harmonic transition-state theory on RPBE//rev-vdW-DF2 gives the reaction CH3OH* → CH3* + OH* on Mo(110) precovered with 8.9 Cl per nm² (1.12 nm² cell) (remark: the layer rearranges into a higher form than its reference, and a lower one may exist) a log10 of the backward rate constant in site⁻¹ s⁻¹ at 300 °C and unit coverages of 2.1 and a log10(s<sub>r</sub>) at 300 °C, with s<sub>r</sub> the reactive sticking coefficient without blocking by the layer of -24.1. ωB97M-V/SMD//B3LYP-D4 gives the reaction Si(OSiH<sub>3</sub>)(OH)F-OSiH<sub>3</sub> + HF + H<sub>3</sub>PO<sub>4</sub> (aq, Si-O cleavage, SiO<sub>2</sub> cluster model) (3 further explicit waters, etchant at 1 mol/L, its parts already together, associative path) (remark: this method missed its lab check; a structure keeps a stray imaginary mode) a ΔE<sub>el</sub> (separated reactants → INT1 adduct) of -34.8 kJ mol⁻¹. r2SCAN meta-GGA gives an O atom (bonded to 3 In; 2.88 Å from the defect) at an O vacancy holding two H (charge 0; as two H on metals; the missing O was bonded to 3 In and 1 Ga; nearest metals In at 1.9 Å, In at 2.1 Å, Ga at 2.4 Å, In at 2.5 Å and In at 3.9 Å) in amorphous indium-gallium oxide (1:1 In:Ga) (remark: such values missed their lab check; a learned potential made the glass) a ¹⁷O quadrupole coupling C_Q (eQV_zz/h) of 4.82 MHz and a quadrupole asymmetry parameter η of 0.39. r²SCAN on HSE06 geometries predicts that the oxygen–oxygen complex (O<sub>i</sub>–O<sub>i</sub>) in hexagonal lanthanum oxide (charge -1, spin 1/2, about C1 symmetry, nucleus: O with 4 La at 2.34 to 2.41 Å and 2 O at 2.41 to 2.56 Å, 2.41 Å from the atom with the most spin) (remark: this charge is never the stable one) has an oxygen-17 quadrupole coupling constant (QCC) of -1.32 MHz and a Voronoi spin population of the atom of 0.142 electrons. DD-r²SCAN predicts that an aluminum monovacancy (V<sub>Al</sub>) in cubic aluminum arsenide (net spin 1 μB at charge -2 and 0 μB at charge -3) (remark: such values missed their lab check) has an emission FWHM at 0 K for electron capture in charge state -2 of 0.20 eV and a spectral width of the emission at T = 0 K (h⁺ capture, initial q = -3) of 0.15 eV. r²SCAN+rVV10//rev-vdW-DF2 predicts that the reaction 1/2 [CoCl2]2(g) + 1/3 B2H6(g) → Co(s) + 2/3 BCl3(g) + H2(g) (remark: this method missed its lab check, putting depositions too far uphill) has a ΔE<sub>el</sub> for the reaction of -1.09 eV, a Gibbs reaction energy at 200 °C, all gases at 1 bar each of -1.48 eV, a Gibbs reaction energy at 300 °C, all gases at 1 bar each of -1.54 eV and a Gibbs reaction energy at 400 °C, all gases at 1 bar each of -1.60 eV. r²SCAN ΔSCF on r²SCAN+rVV10 geometries gives a C atom (in C4H10AlO; bonded to 3 H and C; one of 2 alike) of reacted AlMe2(OiPr) (split into C4H10AlO (on Ge and Si) and CH3 (on Si)) on clean, dimerized Si<sub>0.5</sub>Ge<sub>0.5</sub>(100) with p(2x2) dimer buckling (coverage 0.82 per nm²) (remark: not checked against measurements; one random arrangement of the alloy; other products may be lower) a ΔE<sub>B</sub>(C 1s) vs. C bonded to 3 H and C in AlMe2(OiPr)(g) of 0.07 eV, an initial-state part of the C 1s shift (relative to C bonded to 3 H and C in gaseous AlMe2(OiPr)) of 1.62 eV and a final-state effect on the C 1s binding-energy shift with respect to C bonded to 3 H and C in gaseous dimethylaluminum isopropoxide of -1.55 eV. rev-vdW-DF2 gives the reaction Ru(CH3)Cp(CO)2* → RuCp(CO)2* + CH3* on Ru(0001) precovered with 10.1 H per nm² (1.59 nm² cell) (remark: this method missed its lab check on clean surfaces' barriers; the search may have missed a lower arrangement of the layer) an activation energy (E<sub>a</sub>) relative to the adsorbed reactant state of 0.53 eV, an E<sub>TS</sub> relative to the gas-phase reactant of -1.97 eV and a TS energy shift, covered minus clean surface, gas-referenced of 0.43 eV.